Simulation summary

Cu substituting for Al at the Σ5 (310)[001] symmetric tilt grain boundary in CsCl-type RhAl, substituting on the most open Al site, one solute atom per 0.84 nm²
functional: r2SCAN meta-GGA
remark: not checked against measurements
E_seg vs. substitutional solute in bulk RhAl (E_seg < 0: segregation favored): 0.30 eV